[PBEsol on r2SCAN geometries] amorphous HfO2 with 6.7 OH per 100 Å², then with 3.3 OH per 100 Å² replaced by Br, recoil ejection of Hf from the surface, Hf launched straight out along the surface normal, 5×Hf-O + 2×Hf-Br bonds, 3.55 Å under the highest atom, A = 1.19 nm², T = 0 K (remark: not checked against measurements; a learned potential made the glass): E_removal (neutral Hf to infinite separation, unrelaxed) = 23.39 eV
[r2SCAN+rVV10] AlN(0001) under H coverage, reaction N2H4(g) + H* → N2H3* + H2(g) (exchange with a surface group; the molecule's H atom bonds to the surface group's H atom, and the rest of the molecule stays on the surface) at a surface Al atom, three-quarter H coverage of the outermost atoms, 1.00 nm² cell: H–H separation in the transition state (bond formed in the reaction) = 0.82 angstrom, saddle-point distance R(N···H) of the bond broken in the reaction = 1.80 angstrom, saddle-point distance R(Al···H) of the bond broken in the reaction = 1.86 angstrom, lower bound on the imaginary frequency of the transition state = 228 1/cm
[PBEsol ΔSCF on r2SCAN+rVV10 geometries] hydroxylated (-111) face of monoclinic-phase ZrO2 bearing 4.5 bridging OH groups per square nanometer, C atom (bonded to 3 H and Ga; C-Ga 1.98 Å) of intact adsorbed GaMe3, θ = 0.75 nm⁻² (remark: its lab check passed, but had no case like this; a bond of the surface opens): C 1s BE (vs. E_vac of the adsorbate-free surface, one-point calibration to experiment) = 287.94 eV
[LDA] C-doped antipolar Pbca Hf0.5Zr0.5O2 (1.56% of anion sites) with charge-compensating vacancies on 1.56% of the O sites, fully relaxed, single Hf16Zr16CO62 SQS (remark: not checked against measurements): energy above the polar orthorhombic phase (Pca2_1) = -12.1 meV per formula unit